Calculated properties

When Bi2CrZr6 [No. 189] is calculated with DFT-r2SCAN, the mean spins with what they induce (Cr) is 2.83 μB.